DFT results

r2SCAN with HSE06 band edges gives La at the B position in cubic boron arsenide (F-43m, #216) (remark: not converged with the cell's size; less sure for a partly filled d or f shell) a (+/0) thermodynamic transition level above the valence band edge of 0.43 eV and a (+/0) thermodynamic transition level below the conduction band edge of 1.40 eV.
harmonic transition-state theory on optB88-vdW//rev-vdW-DF2 predicts that the reaction CH3OH* → CH2OH* + H* on Ru(10-11) (remark: the same calculation in rev-vdW-DF2 missed its lab check on barriers) has a log10 of the forward rate constant in s⁻¹ at 200 °C of 6.7, a log10 of the forward rate constant in s⁻¹ at 300 °C of 7.6, a log10 of the forward rate constant in s⁻¹ at 400 °C of 8.2, a log10 of the reverse rate constant in s⁻¹ at 300 °C, per site at unit coverages of 5.1 and a common logarithm of the reaction probability per molecule striking the surface from the gas at 300 °C of -1.4.
r2SCAN+rVV10 predicts that polar orthorhombic (Pca21) HfO2 with Bi on 6.25% of the cation sites and compensating vacancies on 1.56% of the O sites (stress-free, one quasi-random Hf30Bi2O63 cell, uniform polarization reversal through the tetragonal structure) (remark: this method missed its lab check; the tetragonal structure is distorted; real films switch at far lower fields) has a homogeneous-switching coercive field from the path's steepest slope, forward of 16.9 MV/cm and an intrinsic coercive field from max. dE/dP along the path, backward switching of 11.9 MV/cm.
DD-r2SCAN predicts that a Si vacancy in alpha-quartz silica (P3_221, #154) (net spin 0 μB at charge -2 and 1 μB at charge -3) (remark: a lower electronic state was found; an unsure charge correction; other motions may carry the capture; one vibration describes it poorly; such barriers missed their lab check, and real ones can be far lower) has a Marcus barrier height for hole trapping at the defect with charge -3 of 0.20 eV.
RPBE//rev-vdW-DF2 predicts that NHN(ads) → N2(ads) + H(ads) on the Ni(111) surface (remark: not checked against measurements) has a reaction energy relative to isolated adsorbed species, without coadsorbate interactions of -1.27 eV.
transition-state theory on optB88-vdW//r2SCAN+rVV10 predicts that the reaction HfCp(NMe2)3 → Hf(C5H5)(NMe2)2* + NMe2* (HfCp(NMe2)3 = (cyclopentadienyl)tris(dimethylamido)hafnium) at a full inhibitor layer of 1,3-dimethylimidazol-2-ylidene (bound by IMe → C5H7N2* + ½ H2; 3.4 per nm²), less one molecule per cell, on bare Cu(111) (1.48 nm² cell, gas at 10 Pa) (remark: not checked against measurements; the inhibitors move aside, over an unknown barrier; with estimated vibrations) has a log10(k/s⁻¹) from the adsorbed state at 250 °C of -18.6.
transition-state theory on ωB97M-V//r2SCAN+rVV10 predicts that the reaction HfCp(NMe2)3 → Hf(C5H5)(NMe2)2* + NMe2* (HfCp(NMe2)3 = (cyclopentadienyl)tris(dimethylamido)hafnium) on amorphous Ta2O5 with 4.7 OH per nm² (1.27 nm² cell, gas at 10 Pa) (remark: r2SCAN+rVV10 missed its lab check on sticking probabilities; one patch of a glass that a learned potential made; the product can fall back, so it assumes a further step that takes 1 s; the slab has a lower form; with estimated vibrations) has a log10 of the net turnover frequency in s⁻¹ at 150 °C, neglecting competing reactions of -0.9, a log10 of the net turnover frequency in s⁻¹ at 250 °C, neglecting competing reactions of -0.7, a log10 of the net turnover frequency in s⁻¹ at 350 °C, neglecting competing reactions of -2.0 and a log10 of the net turnover frequency in s⁻¹ at 450 °C, neglecting competing reactions of -4.2.
LAK gives V3GeN (Cmcm, #63) (r2SCAN structure, axes a < c < b) (remark: a lower, magnetic state may exist) an average Fermi velocity of 3.04 ×10⁵ m/s.